{"formula": "Mo2TiS6", "sg": "Cm, no. 8", "case": "biaxially strained by +2% in the (100) plane", "xc": "rev-vdW-DF2", "DOS within ~0.2 eV of EF [states/eV per atom]": 0.412, "energy difference ΔE with respect to the unstrained lattice [meV per atom]": 4.747, "mean in-plane stress σ∥ (positive = tensile) [GPa]": 2.094}
{"formula": "TiTe3", "sg": "P4/mmm, no. 123", "case": "lattice fixed to that of SnTe3", "xc": "r²SCAN", "DOS within ~0.2 eV of EF [states/eV per atom]": 0.541, "spin polarization around the Fermi energy [%]": 48.11, "largest on-site spin moment [μB]": 1.670}
{"formula": "Rh3MnHf4", "sg": "P4/mmm, no. 123", "case": "under uniaxial strain of +0.8% in the [110] direction", "xc": "HSE", "DOS within ~0.2 eV of EF [states/eV per atom]": 0.405, "energy difference ΔE with respect to the unstrained lattice [meV per atom]": 0.706, "uniaxial stress σ (positive in tension) [GPa]": 1.566}
{"formula": "Ni2Y2CGe2", "sg": "C2/m, no. 12", "case": "under 8 GPa pressure", "xc": "GGA-PBEsol", "DOS within ~0.2 eV of EF [states/eV per atom]": 0.713}
{"formula": "ZnAg3YLa", "sg": "Cm, no. 8", "case": "+2% biaxial strain in (100), no Poisson relaxation", "xc": "GGA-PBEsol", "DOS within ~0.2 eV of EF [states/eV per atom]": 0.727, "energy difference ΔE with respect to the unstrained lattice [meV per atom]": 7.499, "mean in-plane stress σ∥ (positive = tensile) [GPa]": 2.888}
{"formula": "GaZnNi4Hf2", "sg": "P-3m1, no. 164", "case": "under uniaxial strain of -0.8% in the [1-100] direction", "xc": "mBEEF", "DOS within ~0.2 eV of EF [states/eV per atom]": 0.609}
{"formula": "VHf6Sb2", "sg": "P-62m, no. 189", "case": "under +5.4% shear between [1-100] and [0001]", "xc": "BLYP", "DOS within ~0.2 eV of EF [states/eV per atom]": 0.809}
{"formula": "Li4FeP2", "sg": "Immm", "xc": "vdW-DF2", "DOS within ~0.2 eV of EF [states/eV per atom]": 0.501, "spin polarization around the Fermi energy [%]": -26.30, "largest on-site spin moment [μB]": 2.638}
{"formula": "Sn2Ni3Co", "sg": "P-3m1, no. 164", "case": "biaxially strained by -2.4% in the (0001) plane", "xc": "r²SCAN", "DOS within ~0.2 eV of EF [states/eV per atom]": 0.628, "energy difference ΔE with respect to the unstrained lattice [meV per atom]": 20.79, "mean in-plane stress σ∥ (positive = tensile) [GPa]": -10.60}
{"formula": "Fe2YLaCSi2", "sg": "Cm, no. 8", "xc": "HSE03", "DOS within ~0.2 eV of EF [states/eV per atom]": 0.300}
{"formula": "TaMoTiC3", "sg": "P3m1, no. 156", "case": "under 16 GPa pressure", "xc": "vdW-DF3-opt2", "DOS within ~0.2 eV of EF [states/eV per atom]": 0.374}
{"formula": "PdAg3La2", "sg": "Pmm2, no. 25", "case": "lattice fixed to that of La2Ag3Ni", "xc": "BEEF-vdW", "DOS within ~0.2 eV of EF [states/eV per atom]": 0.806}
{"formula": "Sn4PdAu", "sg": "I-4m2, no. 119", "xc": "BEEF-vdW", "DOS within ~0.2 eV of EF [states/eV per atom]": 0.465}
{"formula": "SnInAs", "sg": "I4mm, no. 107", "xc": "DFT-LDA", "DOS within ~0.2 eV of EF [states/eV per atom]": 0.484, "average vF [10⁵ m/s]": 9.760}
{"formula": "Ti3S3SeTe2", "sg": "Cm, no. 8", "case": "lattice fixed to that of Mo3S3SeTe2", "xc": "rev-vdW-DF2", "DOS within ~0.2 eV of EF [states/eV per atom]": 0.587}
{"formula": "C40 VSi2", "sg": "P6222", "case": "+2% uniaxial strain along [0001]", "xc": "TPSS", "DOS within ~0.2 eV of EF [states/eV per atom]": 0.610}
{"formula": "MnPtPdSn", "sg": "F-43m", "case": "at 4 GPa", "xc": "GGA-PBEsol", "DOS within ~0.2 eV of EF [states/eV per atom]": 0.472, "average vF [10⁵ m/s]": 6.308, "spin polarization around the Fermi energy [%]": -20.30, "largest on-site spin moment [μB]": 3.670}
{"formula": "UAsTe", "sg": "P4/nmm, no. 129", "xc": "MS0", "DOS within ~0.2 eV of EF [states/eV per atom]": 1.089, "spin polarization around the Fermi energy [%]": 84.18, "largest on-site spin moment [μB]": 2.391, "experimental value": "UAsTe (UGeTe type, I4/mmm): ordered moment 1.6 μB (for U)"}
{"formula": "In2HgPt3", "sg": "P4/mmm, no. 123", "xc": "mBEEF", "DOS within ~0.2 eV of EF [states/eV per atom]": 0.430}
{"formula": "ZrFe4Hf", "sg": "F-43m, no. 216", "xc": "GGA-PBEsol", "DOS within ~0.2 eV of EF [states/eV per atom]": 0.849, "spin polarization around the Fermi energy [%]": -13.91, "Hill-averaged shear modulus GH [GPa]": 79.97, "VRH-averaged elastic modulus E [GPa]": 208.9, "stiffness matrix element C11 [GPa]": 262.5, "stiffness matrix element C12 [GPa]": 137.9}
{"formula": "Ba3S", "sg": "Cmme", "xc": "HSEsol+SOC", "DOS within ~0.2 eV of EF [states/eV per atom]": 0.493}
{"formula": "TaZr4N4", "sg": "I4/m, no. 87", "case": "biaxially strained by +3% in the (001) plane", "xc": "GGA-PBEsol", "DOS within ~0.2 eV of EF [states/eV per atom]": 0.399, "energy difference ΔE with respect to the unstrained lattice [meV per atom]": 38.46, "mean in-plane stress σ∥ (positive = tensile) [GPa]": 15.09}
{"formula": "Y3Si2C2", "sg": "I4/mmm, no. 139", "case": "lattice fixed to that of U3Si2C2", "xc": "HSE", "remark": "doubtful: it relaxed to a cell whose proportions differ from the given one's by over 8%", "DOS within ~0.2 eV of EF [states/eV per atom]": 0.489}
{"formula": "V4N", "sg": "Pm-3m, no. 221", "case": "biaxially strained by -1% in the (110) plane", "xc": "r²SCAN", "DOS within ~0.2 eV of EF [states/eV per atom]": 1.080, "energy difference ΔE with respect to the unstrained lattice [meV per atom]": -1.274, "mean in-plane stress σ∥ (positive = tensile) [GPa]": 0.810}